DFT results

Formula, Symmetry, Functional, Remark, Result
RhCoInAl, F-43m, MACE-MPA-0 (machine-learned potential), -, volume 15 Å³ per atom
CdGa4As4Se, Cm, PBEsol, doubtful: it relaxed to a cell whose proportions differ from the given one's by over 8%, volume 24 Å³ per atom
CuZn₅Ga₄, R3̄m, HSE12s, "doubtful: the k-mesh, or the interpolation on it, may be too coarse", density of states within about 0.2 eV of the Fermi level 0.341 states/eV per atom
Y₂Mn₃NiSi₄, P4̄m2, HSE06, doubtful, formation energy -0.6 eV per atom
Ti₂SiBiTe₂, P4̄m2, HSE06+D3(BJ), -, elastic constant C33 227.0 GPa; elastic constant C44 52.49 GPa; Poisson's ratio (Hill average) 0.287
Cs₂PdTe₂, Immm, PBEsol, -, formation energy -0.8 eV per atom
Pt₁₂AlSi₃, P4/mmm, HSE12, -, calculated band gap 0.0 eV
NbSnAs, P4/nmm, r²SCAN, -, volume 20 Å³ per atom